ordered PdGe₀.₅Si₀.₅ (space group No. 26) / DFT (LDA) (remark: doubtful) / density of electronic states g(E) within roughly 0.2 eV on either side of the Fermi level 0.251 states/eV per atom
GeIn₂Te₄ (space group No. 166), ultrathin sheet, 2 monolayers / rev-vdW-DF2 / density of electronic states g(E) within roughly 0.2 eV on either side of the Fermi level 0.265 states/eV per atom